Simulation summary

We ran BEEF-vdW on CoCuAl (I4mm) and found that its volume is 12.1 Å³/atom.
When CdZrSeO6 (P312) is calculated with DFT-HSE06, the mass density is 5.641 g/cm³, the average nearest-neighbor distance ⟨dNN⟩ is 1.888 Å, the cell parameter a is 5.194 Å, the c lattice constant is 4.771 Å and the mean distance d_avg of the 6 nearest atoms from the Zr site is 2.082 Å.
We ran HISS on Cd5SnS4Te2 (P3m1) and found that its volume is 29.5 Å³/atom.
We ran DFT-r2SCAN on Y2CN2O2 (P63/mmc) and found that its lowest q = 0 optical phonon frequency ν_opt (minus sign if imaginary) is 19.47 cm-1, its lattice thermal conductivity (κxx + κyy + κzz)/3 at 300 K is 8.499 W/(m K), its lattice thermal conductivity κ⊥ (normal to c) at 300 K is 10.44 W/(m K) and its orientation-averaged phonon thermal conductivity at 300 K for isotopically pure material is 8.501 W/(m K).
We ran RPA@r²SCAN on Ni3WB4 (Cm) and found that its ΔH_mix relative to WB (Cmcm) and NiB (Cmcm) is 79.55 meV per atom.
When ordered Mg0.5Zn0.5Zr (P4/mmm) is calculated with SG4, the lowest q = 0 optical phonon frequency ν_opt (minus sign if imaginary) is 95.20 cm-1.
When Mg2Rh (I4/mcm) is calculated with SevenNet-l3i5 (machine-learned potential), the E_f is -0.42 eV/atom.
We ran DFT (LDA) on AuSnSb (P3m1) and found that its D(E) averaged from about 0.2 eV below to about 0.2 eV above EF is 0.448 states/eV per atom and its average electron speed at the Fermi level is 11.01 10⁵ m/s.
When Na2CdCl2Br2 (I4/mmm) is calculated with DFT-r2SCAN, the lowest q = 0 optical phonon frequency ν_opt (minus sign if imaginary) is -79.37 cm-1, the average electronic part of the relative permittivity is 2.884, the n_avg (long-wavelength limit, mean over directions) is 1.698 and the birefringence (ne − no) is 0.016.
When Hg2Cd2Se2TeS (P1) is calculated with DFT-PBEsol, the bulk modulus B0 is 50 GPa.
We ran SevenNet-l3i5 (machine-learned potential) on Ti2Ru2NiCuAl2 (P-4m2) and found that its C44 is 47.68 GPa, its Poisson's ratio (Voigt–Reuss–Hill average) is 0.428, its polycrystalline longitudinal elastic wave velocity vl is 5.560 km/s, its speed of sound (shear waves, polycrystal) is 1.968 km/s and its ΘD (elastic) is 278.0 K.
When Ga4As2PSb (I-4) is calculated with DFT-r2SCAN, the calculated E_gap is 0.85 eV.
We ran rev-vdW-DF2 on Zr2Ta2C3Si (Imm2) and found that its D(E) averaged from about 0.2 eV below to about 0.2 eV above EF is 0.280 states/eV per atom.
We ran DFT-r2SCAN on CsCaP (P4/nmm) and found that its E_f is -0.99 eV/atom.
When AuAl (Pm-3m) (in the PdAl lattice) is calculated with DFT-r2SCAN, the D(E) averaged from about 0.2 eV below to about 0.2 eV above EF is 0.246 states/eV per atom and the average electron speed at the Fermi level is 12.04 10⁵ m/s.
We ran DFT-r2SCAN on HfAsP (P4/nmm) and found that its lowest q = 0 optical phonon frequency ν_opt (minus sign if imaginary) is 59.32 cm-1.